MnCoSn2O6 (space group R3, rhombohedral) | DFT (PBE) (remark: not the ground state) | net spin moment: 0.8 μ_B/atom
FeAlF5 (space group Immm) | vdW-DF-C09 | net spin moment: 0.6 μ_B/atom
Co4AgPd3 (space group R-3m, rhombohedral) | DFT (PBEsol) | net spin moment: 1.0 μ_B/atom
Fe3CoNi2 (space group C2/m), (010) surface, 7.2 Å film | DFT (PBEsol) | net spin moment: 1.9 μ_B/atom